DFT results

Calculations on interstitial hydrogen in orthorhombic BeSiN₂ with r²SCAN with HSE06 band edges yield an E(+/-) - E_VBM of 3.97 eV and an E_CBM - E(+/-) of 2.53 eV.

With DFT-r2SCAN, we obtain for a Ca₃Al₂Si₂(011) slab (Immm) (terminated by half a plane of Ca over Ca and Si) a specific surface energy of 1.0 J m⁻².

With DFT-HSE06, we obtain for W on Hf's site in HfZrO4 (Pc) (an ordered alloy) (remark: some electrons of W_Hf(-4) may be the host's own) a magnetic moment (q = -4) of 0 μ_B.

Calculations on a C49 ZrSi₂(001) slab (terminated by half a plane of ZrSi₂ over ZrSi₂) with DFT-r2SCAN yield an out-of-plane displacement of outer zirconium atoms (positive away from the slab centre) of -0.10 Å.

With DD-RSH-CAM, we obtain for F on O's site in ZrO2 (Pca21) (site 4a at 0.13 0.43 0.36) (remark: further charges may be stable) an E(+/0) - E_VBM of 5.79 eV and an E_CBM - E(+/0) of 0.66 eV.

With r²SCAN+U, we obtain for a brownmillerite Sr₂Fe₂O₅(110) slab (Ima2) (terminated by half a plane of Fe over SrO, from the bulk band edges) a VBM depth below vacuum of 4.2 eV.

With DFT-r2SCAN, we obtain for a complex of interstitial hydrogen and a substitutional sodium impurity at the calcium site in alpha-CaF₂ an E(0/2-) - E_VBM of 5.59 eV.

Calculations on a substitutional antimony impurity at the tin site in olivine-type Mg₂SnS₄ with r²SCAN with HSE06 band edges yield a zero-phonon line for hole capture in charge state 0 of 1.92 eV, a lattice relaxation energy for hole capture by the 0 charge state of 0.68 eV, an average phonon energy for hole capture in charge state 0 of 34 meV, a lower bound on the Huang–Rhys factor S for hole capture in charge state 0 of 20.2, a ΔE_b (classical, nonradiative hole capture, q = 0) of 0.56 eV and a luminescence band maximum for radiative capture of a hole by the defect with charge 0 of 1.24 eV.

Calculations on a calcium-on-strontium antisite in SrCaNF (R3m) (at the allowed chemical potentials that minimize its formation energy) with r²SCAN with HSE06 band edges yield a formation energy with the Fermi level at midgap of 0.00 eV.

With DFT-HSE06, we obtain for a BaSrCa₂Te₄(101̄) slab (P2/m) (terminated by Te over SrCa, from the bulk band edges) an electron affinity (EA) of 2.7 eV.

Calculations on the (110) surface of Mg3HgSe4 (Pmn21) (ending in MgSe over MgSe and MgSe, from the bulk band edges) with r²SCAN+rVV10 yield a VBM depth below vacuum of 6.2 eV.

With DFT-HSE06, we obtain for a substitutionally disordered alloy of Ag₀.₉Cu₀.₁InTe₂ (I4̄2d) a calculated E_g (with SOC) of 0.80 eV and a calculated band-gap bowing of 0.10 eV.

Calculations on the (110) surface of Li3NbO4 (I-43m) (ending in Li2O2 over Li2Nb, from the bulk band edges) with DFT-r2SCAN yield an electron affinity (EA) of 2.0 eV.

With DFT-r2SCAN, we obtain for a Ti₃Co₅B₂(110) slab (P4/mbm) (terminated by 2 Ti over TiCo₂) a work function φ of 3.4 eV.

Calculations on C on Si's site next to interstitial Cr in diamond cubic Si (Fd-3m) with DFT-r2SCAN yield an E(+/0) - E_VBM of 0.28 eV.

With r²SCAN with HSE06 band edges, we obtain for a substitutional nitrogen impurity at the oxygen site in Sr₂GaNbO₆ (I4/m) (4e position (0, 0, 0.25), grown under conditions most conducive to this defect) a formation energy with the Fermi level at midgap of 1.68 eV.

Calculations on Fe on Zr's site in Sr2ZrO4 (Pbam) with r²SCAN with HSE06 band edges (remark: further charges may be stable) yield an E(+/0) - E_VBM of 1.19 eV, an E_CBM - E(+/0) of 3.92 eV, an E(0/-) - E_VBM of 2.04 eV, an E_CBM - E(0/-) of 3.08 eV, an E(-/2-) - E_VBM of 3.56 eV and an E_CBM - E(-/2-) of 1.55 eV.

With r²SCAN with HSE06 band edges, we obtain for interstitial Mg in MgPdPt2O6 (Cmmm) (in equilibrium with the phases into which the crystal would decompose) (remark: further charges may be stable) a formation energy with the Fermi level at midgap of 4.37 eV.

With DFT-r2SCAN, we obtain for a dilute Bi solute in Hf2C (Fd-3m) (remark: it replaces Hf; with a chemical potential of 0.0 eV for the replaced atom) a solution enthalpy referenced to the pure solute element of 4.05 eV.

With DFT-r2SCAN, we obtain for a complex of an indium monovacancy and a substitutional aluminum impurity at the zinc site in InGaZnO₄ (P2/m) (alloy with ordered site occupancy) (remark: Al_Zn–v_In can rearrange into a lower defect) a ΔE relative to the closest pair (lowest found, q = -2, d = 4.85 Å) of 0.16 eV and a ΔE relative to the closest pair (lowest found, q = -2, d = 4.86 Å) of 0.13 eV.

Calculations on a SiO₂(010) slab (C2/m) (terminated by O over 2 Si, from the bulk band edges) with DFT-r2SCAN yield an electron affinity (EA) of 2.1 eV. As measured, SiO2 (amorphous) has an electron affinity of 0.9 eV (298 K).

Calculations on a substitutional lithium impurity at the cadmium site in HgCd₂O₃ (R3̄m) (in equilibrium with the host's decomposition products) with r²SCAN with HSE06 band edges yield a formation energy in the +1 charge state with the Fermi level at the valence band maximum of 2.20 eV, a formation energy in the 0 charge state with the Fermi level at the valence band maximum of 2.06 eV and a formation energy in the -1 charge state with the Fermi level at the valence band maximum of 2.21 eV.

With DFT-r2SCAN, we obtain for a Pa(101) slab (I4/mmm) (terminated by Pa over Pa) a specific surface energy of 1.8 J m⁻².

Calculations on a substitutional nitrogen impurity at the tellurium site in AgAlTeSe (I2₁2₁2₁) with r²SCAN+rVV10 with HSE06 band edges yield an E(0/-) - E_VBM of 0.10 eV and an E_CBM - E(0/-) of 1.97 eV.

With DFT-HSE06, we obtain for a substitutional potassium impurity at the barium site in BaZn₂O₃ (Immm) (remark: further charges may be stable) an E(0/-) - E_VBM of 0.03 eV and an E_CBM - E(0/-) of 3.13 eV.

Calculations on interstitial hydrogen in PdB₂O₄ (I4̄2d) with DD-RSH-CAM yield an E(+/0) - E_VBM of 3.42 eV and an E_CBM - E(+/0) of 1.42 eV.

With r²SCAN+rVV10 with HSE06 band edges, we obtain for O on Sb's site in Al4Sb3As (P-43m) (in the growth that favours it most) (remark: further charges may be stable) a formation energy in the +1 charge state with the Fermi level at the valence band maximum of 2.62 eV, a formation energy in the 0 charge state with the Fermi level at the valence band maximum of 3.33 eV, a formation energy in the -1 charge state with the Fermi level at the valence band maximum of 3.90 eV and a formation energy in the -2 charge state with the Fermi level at the valence band maximum of 6.08 eV.

Calculations on a DyCrB₄(100) slab (Pbam) (terminated by B (out of DyCrB₂) over B, DyCrB (out of DyCrB₂) and B) with DFT-r2SCAN yield a mean tensile surface stress (τ_11 + τ_22)/2 of 1.0 N/m.

With DFT-r2SCAN, we obtain for a Zn₂SnSiAs₄(101) slab (I4̄) (terminated by As over Zn, from the bulk band edges) an electron affinity (EA) of 4.1 eV.

Calculations on a Sc₂MgO(101̄1) slab (R3̄m) (terminated by Sc over O) with DFT-r2SCAN yield a work function φ of 3.2 eV.

With DFT-r2SCAN, we obtain for a substitutionally disordered alloy of Y₀.₂₅Sc₀.₇₅AlO₃ (Pnma) a mean atomic volume of 10 Å³/atom.

With r²SCAN with HSE06 band edges, we obtain for Ce on Mg's site in MgGa2GeN4 (I-42m) (in the growth that favours it most) (remark: further charges may be stable) a formation energy with the Fermi level at midgap of 2.12 eV.